Calculated properties

| Crystal | Symmetry | Functional | Result |
|---|---|---|---|
| NaScIn2Br6 | R3 | r2SCAN+rVV10 | average Bader volume per Na atom 9.1 Å3; average Bader volume per Sc atom 10.3 Å3; average Bader volume per In atom 32.6 Å3; average Bader volume per Br atom 37.5 Å3 |
| Hf4InGeC2 | P-6m2 | r2SCAN | average Bader volume per Hf atom 13.7 Å3; average Bader volume per In atom 27.5 Å3; average Bader volume per Ge atom 23.4 Å3; average Bader volume per C atom 14.1 Å3 |
| AgV2S4 | P3m1 | r2SCAN+rVV10 | average Bader volume per Ag atom 18.8 Å3; average Bader volume per V atom 9.1 Å3; average Bader volume per S atom 20.5 Å3 |
| Rb2KCdF5 | Immm | r2SCAN | average Bader volume per Rb atom 25.6 Å3; average Bader volume per K atom 22.8 Å3; average Bader volume per Cd atom 13.6 Å3; average Bader volume per F atom 17.2 Å3 |
| β-antimony tetroxide | - | r2SCAN | average Bader volume per Sb atom 13.2 Å3; average Bader volume per O atom 12.7 Å3 |
| CaIn6Te10 | C2 | r2SCAN+rVV10 | average Bader volume per Ca atom 15.9 Å3; average Bader volume per In atom 23.1 Å3; average Bader volume per Te atom 45.4 Å3 |
| C6H5NS4 | P21/c | r2SCAN+rVV10 | average Bader volume per C atom 10.1 Å3; average Bader volume per H atom 5.7 Å3; average Bader volume per N atom 21.0 Å3; average Bader volume per S atom 25.5 Å3 |
| Ra2GdCu2CoO7 | Pmmm | r2SCAN+U | average Bader volume per Ra atom 24.9 Å3; average Bader volume per Gd atom 13.6 Å3; average Bader volume per Cu atom 10.2 Å3; average Bader volume per Co atom 12.2 Å3; average Bader volume per O atom 12.5 Å3 |
| Mg(NH3)2I2 | C2/m | r2SCAN+rVV10 | average Bader volume per Mg atom 6.0 Å3; average Bader volume per N atom 17.1 Å3; average Bader volume per H atom 4.1 Å3; average Bader volume per I atom 50.3 Å3 |
| Ba2AuZn5 | Cmcm | r2SCAN | average Bader volume per Ba atom 26.5 Å3; average Bader volume per Au atom 33.4 Å3; average Bader volume per Zn atom 20.5 Å3 |
| La2PdCu | Amm2 | r2SCAN | average Bader volume per La atom 25.0 Å3; average Bader volume per Pd atom 28.1 Å3; average Bader volume per Cu atom 24.0 Å3 |
| KBa2O | Cmme | r2SCAN+rVV10 | average Bader volume per K atom 58.9 Å3; average Bader volume per Ba atom 69.8 Å3; average Bader volume per O atom 20.2 Å3 |